Calculated properties

According to r2SCAN, F on O's site in amorphous InGaZnO4 (at an O site originally bonded to Ga at 1.86 Å, In at 2.17 Å, Zn at 2.18 Å, Zn at 2.19 Å) (remark: a learned potential made the glass; not checked against measurements; one site in one model; in a larger cell the conduction band may take its electrons) has a (-/+) level's depth below the conduction band minimum of -0.74 eV.